DFT results

We ran optB88-vdW//rev-vdW-DF2 on the NH₂NH adsorbate on Ru(101̄5) precovered with ethylcyclopentadienyl at an areal density of 1.8 nm⁻² (surface cell area 1.69 nm²) (remark: the same calculation in rev-vdW-DF2 missed its lab check on clean surfaces; the clean surface was searched harder than the layer; the clean surface's cell may differ in width) and found that its shift in adsorption energy vs. the clean surface (positive if weaker) is 0.21 eV.
When Al atom adsorbed on Mo(110) at an Al precoverage of 14.3 nm⁻² (surface cell area 1.75 nm²) is calculated with optB88-vdW//rev-vdW-DF2 (remark: the same calculation in rev-vdW-DF2 missed its lab check on clean surfaces; the clean surface's cell may differ in width), the shift in adsorption energy vs. the clean surface (positive if weaker) is 0.52 eV.
We ran optB88-vdW//rev-vdW-DF2 on RhCl3 adsorbed on Rh(111) precovered with 6.0 Cl per nm² (1.01 nm² cell) (remark: the same calculation in rev-vdW-DF2 missed its lab check on clean surfaces; an adsorbed state may be short-lived; it may split as it lands) and found that its shift in adsorption energy vs. the clean surface (positive if weaker) is 1.96 eV.
We ran RPBE//rev-vdW-DF2 on the HCOOH adsorbate on Ir(211) precovered with ethylcyclopentadienyl at an areal density of 1.6 nm⁻² (surface cell area 1.82 nm²) (remark: the same calculation in rev-vdW-DF2 missed its lab check on clean surfaces; the clean surface's cell may differ in width) and found that its shift in adsorption energy vs. the clean surface (positive if weaker) is 0.16 eV.